Crystal  Symmetry  Case  Functional  Remark  Energy change of the overall reaction per etched atom [eV]
YF3(010)  -  reaction Y* + 3 F* + 2 HBr(g) → Y vacancy + YFBr2(g) + 2 HF(g) at a top Y atom (originally bonded to 8 F), 1.66 nm² cell  rev-vdW-DF2//r2SCAN+rVV10  r2SCAN+rVV10 missed its lab check on which materials etch  5.70
six-coordinate site of α-AlF<sub>3</sub>(01-12)  -  reaction Al* + 3 F* + 2 CO(g) → Al vacancy + AlF3(CO)2(g) at a top Al atom (originally bonded to 6 F), in-plane supercell area: 1.92 nm2  HSE06-D3(BJ)//r2SCAN+rVV10  not checked against measurements  4.23
HfF4(-111)  -  reaction Hf* + 4 F* + 4 Al(CH3)3(g) → Hf vacancy + Hf(CH3)4(g) + 4 AlF(CH3)2(g) at a top Hf atom (originally bonded to 6 F), 1.78 nm² cell  r2SCAN+rVV10  this method missed its lab check on which materials etch  4.13
bare bixbyite Sc2O3(111)  -  reaction Sc* + 3 CH3COOH(g) → Sc vacancy holding 3 H + Sc(CH3COO)3(g) at a top Sc atom (originally bonded to 5 O), 1.67 nm² cell  HSE06-D3(BJ)//r2SCAN+rVV10  r2SCAN+rVV10 missed its lab check on which materials etch  -0.52
fluorinated rutile SnO2(110), with 9.3 F per nm²  -  reaction Sn* + 4 F* + Ga(NMe2)3(g) → Sn vacancy + SnF3(NMe2)(g) + GaF(NMe2)2(g) at a top Sn atom (originally bonded to 5 O and 1 F), 1.29 nm² cell  RPBE//r2SCAN+rVV10  r2SCAN+rVV10 missed its lab check on which materials etch; sensitive to the slab's thickness  2.15
FeF3(01-12) at its fivefold site  -  reaction Fe* + 3 F* + 3 Hhfac(g) → Fe vacancy + Fe(hfac)3(g) + 3 HF(g) at a top Fe atom (originally bonded to 5 F), 1.33 nm² cell  rev-vdW-DF2//r2SCAN+rVV10  r2SCAN+rVV10 missed its lab check on which materials etch; another spin state is close in energy  2.65
fluorinated monoclinic ZrO2(-111), with 18.0 F per nm²  -  reaction Zr* + 4 F* + 2 HI(g) → Zr vacancy + ZrF2I2(g) + 2 HF(g) at a top Zr atom (originally bonded to 6 F; already out on the surface, 6.4 Å from its lattice site), in a rebuilt form of the surface, 1.33 nm² cell  RPBE//r2SCAN+rVV10  r2SCAN+rVV10 missed its lab check on which materials etch; the surface has many rebuilt forms, and lower ones may exist; the surface is metastable, as it has a lower form  1.62
CuCl surface with (110) orientation  -  reaction Cu* + Cl* + TMEDA(g) → Cu vacancy + CuCl(TMEDA)(g) (TMEDA = tetramethylethylenediamine) at a top Cu atom (originally bonded to 3 Cl), in-plane supercell area: 1.60 nm2  r2SCAN+rVV10  not checked against measurements; the whole slab distorted, so it may not be the real surface  0.65
GaF<sub>3</sub>(01-12) surface at a six-coordinate site  -  reaction Ga* + 3 F* + 3 Hhfac(g) → Ga vacancy + Ga(hfac)3(g) + 3 HF(g) at a top Ga atom (originally bonded to 6 F), in-plane supercell area: 2.01 nm2  r2SCAN+rVV10  this method missed its lab check on which materials etch  3.07
periodic bulk crystal of LaCl<sub>3</sub>  P63/m  etch reaction LaCl3(s) + NH3(g) → LaCl2(NH2)(g) + HCl(g)  RPBE//r2SCAN+rVV10  only r2SCAN+rVV10 has a lab check's verdict  2.80
chlorinated monoclinic HfO2(-111), with 9.2 Cl per nm²  -  reaction Hf* + 4 Cl* + dmpe(g) → Hf vacancy + HfCl4(dmpe)(g) (dmpe = 1,2-bis(dimethylphosphino)ethane) at a top Hf atom (originally bonded to 4 O and 3 Cl), 1.31 nm² cell  rev-vdW-DF2//r2SCAN+rVV10  not checked against measurements; includes the strain of a crowded layer; may include a rearrangement of the surface  -0.98
CuBr surface with (110) orientation  -  reaction Cu* + Br* + NH3(g) → Cu vacancy + CuBr(NH3)(g) at a top Cu atom (originally bonded to 3 Br), in-plane supercell area: 1.78 nm2  ωB97M-V//r2SCAN+rVV10  not checked against measurements; the whole slab distorted, so it may not be the real surface  1.09
CdF<sub>2</sub> surface with (111) orientation  -  reaction Cd* + 2 F* + 2 SiH4(g) → Cd vacancy + CdH2(g) + 2 SiH3F(g) at a top Cd atom (originally bonded to 7 F), in-plane supercell area: 1.50 nm2  r2SCAN+rVV10  this method missed its lab check on which materials etch  2.94
CoCl2(10-14) with one added CoCl2 unit  -  reaction Co* + 2 Cl* + 2 Hacac(g) → Co(acac)2(g) + 2 HCl(g) at the added Co atom (originally bonded to 4 Cl), 1.49 nm² cell  r2SCAN+rVV10  this method missed its lab check on which materials etch; another spin state is close in energy  0.84
periodic bulk crystal of Al<sub>2</sub>O<sub>3</sub>  R-3c  etch reaction 1/2 Al2O3(s) + 3 HCl(g) + 2 NMe3(g) → AlCl3(NMe3)2(g) + 1.5 H2O(g)  rev-vdW-DF2//r2SCAN+rVV10  only r2SCAN+rVV10 has a lab check's verdict  -1.09
bulk CaF2  Fm-3m  etch reaction CaF2(s) + 2 C2H6(g) → Ca(C2H5)2(g) + 2 HF(g)  ωB97M-V//r2SCAN+rVV10  only r2SCAN+rVV10 has a lab check's verdict  10.33
β-PbF<sub>2</sub>(111) surface  -  reaction Pb* + 2 F* + HNMe2(g) → Pb vacancy + PbF(NMe2)(g) + HF(g) at a top Pb atom (originally bonded to 7 F), in-plane supercell area: 1.35 nm2  r2SCAN+rVV10  this method missed its lab check on which materials etch; may include a rearrangement of the surface; the vacancy's form may be peculiar to r2SCAN+rVV10  3.53
SrF<sub>2</sub> surface with (111) orientation  -  reaction Sr* + 2 F* + 2 NH3(g) → Sr vacancy + Sr(NH2)2(g) + 2 HF(g) at a top Sr atom (originally bonded to 7 F), in-plane supercell area: 1.29 nm2  ωB97M-V//r2SCAN+rVV10  r2SCAN+rVV10 missed its lab check on which materials etch  10.19
CoF<sub>2</sub> surface with (110) orientation  -  reaction Co* + 2 F* + 2 SiCl4(g) → Co vacancy + CoCl2(g) + 2 SiFCl3(g) at a top Co atom (originally bonded to 5 F), in-plane supercell area: 1.25 nm2  HSE06-D3(BJ)//r2SCAN+rVV10  r2SCAN+rVV10 missed its lab check on which materials etch  2.21
SnF<sub>4</sub> surface with (001) orientation  -  reaction Sn* + 4 F* + 4 HNMe2(g) → Sn vacancy + Sn(NMe2)4(g) + 4 HF(g) at a top Sn atom (originally bonded to 6 F), in-plane supercell area: 1.65 nm2  r2SCAN+rVV10  this method missed its lab check on which materials etch  6.94
ZrF<sub>4</sub> in the amorphous phase  -  reaction Zr* + 4 F* + NH3(g) → Zr vacancy + ZrF4(NH3)(g) at a top Zr atom (originally bonded to 6 F), in-plane supercell area: 1.39 nm2  HSE06-D3(BJ)//r2SCAN+rVV10  not checked against measurements; one site of one small amorphous model  1.73
periodic bulk crystal of LiF  Fm-3m  etch reaction LiF(s) + 2 CH3CN(g) → LiF(CH3CN)2(g)  r2SCAN+rVV10  -  1.50
F-covered bixbyite Y<sub>2</sub>O<sub>3</sub>(111) with 3.1 F atoms per nm²  -  reaction Y* + 3 F* + pyridine(g) → Y vacancy + YF3(py)(g) (py = pyridine) at a top Y atom (originally bonded to 3 O and 3 F), in-plane supercell area: 1.94 nm2  r2SCAN+rVV10  not checked against measurements  7.26
bulk HfF4  C2/c  etch reaction HfF4(s) + N2H4(g) → HfF4(N2H4)(g)  rev-vdW-DF2//r2SCAN+rVV10  only r2SCAN+rVV10 has a lab check's verdict  0.98